K₂PtSi₂ (space group P3̄m1, No. 164), in the Rb₂PtSi₂ lattice | WC | theoretical band gap 0.00 eV
LaBiAl2O6 (space group P42/mcm), at 8 GPa | DFT (r2SCAN) | theoretical band gap 3.49 eV
Bi₄TeSe₃ (space group R3̄m, No. 166), -1% (0001) biaxial strain | DFT (PBEsol) | theoretical band gap 0.00 eV
ScRh (space group Pm3̄m, No. 221), in the YRh lattice | SCAN | theoretical band gap 0.00 eV [experiment: unstrained ScRh (CsCl type, Pm-3m): band gap = 0 eV (a metal, no gap)]
In₂Al₃As₅ (space group I4̄m2, No. 119) | DFT (PBEsol) | theoretical band gap 0.83 eV
Ta₂PdS₆, two-dimensional structure, under an in-plane biaxial strain of +1% | DFT (PBE) | theoretical band gap 0.00 eV
NaSbF6 (space group Fm-3m) | PBE0@PBE | theoretical band gap 8.33 eV
BaCaAsI (space group Pmm2, No. 25) | SCAN | theoretical band gap 0.85 eV